yttrium indium scandium telluride (YInSc$_2$Te$_2$) (P4mm, No. 99) by PET-OMAD-S (machine-learned potential) -> volume per atom 25.4 Å³ per atom
W-Nb compound W$_4$Nb$_3$ (R-3m, No. 166) by PBEsol -> volume per atom 16.4 Å³ per atom
Al$_4$PAs$_2$Sb (I-42m, No. 121) by r²SCAN -> volume per atom 23.7 Å³ per atom
Mg-La-Cu compound MgLaCu$_2$ (Fm-3m, No. 225) by optB88-vdW -> volume per atom 19.7 Å³ per atom